Within EAM (force field), the Ti-Ta-Co compound Ti2TaCo3 (#74) (remark: without LO-TO splitting) is found to have a top zone-centre optical mode of 297 1/cm.
Within DFT (PBEsol), the V-Pd-Au compound VPdAu (#107) (remark: without LO-TO splitting) is found to have a top zone-centre optical mode of 269 1/cm.